Simulation summary

Within revPBE, green phase CuSm₂BaO₅ (remark: of the electrons alone, at long wavelengths) is found to have an index of refraction (n) of 2.53 and a birefringence of 0.468.

monoclinic CuCaP₂O₇ (space group P2₁/c) (geometry optimized at the r²SCAN+U level) was studied in HSE06 (remark: on the structure from r²SCAN+U, of the electrons alone, at long wavelengths), where its index of refraction (n) equals 1.68 and its birefringence equals 0.0586.

Measurements on SrO (Fm-3m) find a refractive index of 1.87 (rock-salt, at 589 nm). rock-salt SrO was studied in r²SCAN0 (remark: of the electrons alone, at long wavelengths), where its index of refraction (n) equals 1.80 and its birefringence equals 0.000.

monoclinic Nb₃LiO₈ (space group P2₁/c) was studied in LDA (remark: of the electrons alone, at long wavelengths), where its index of refraction (n) equals 2.40 and its birefringence equals 0.0981.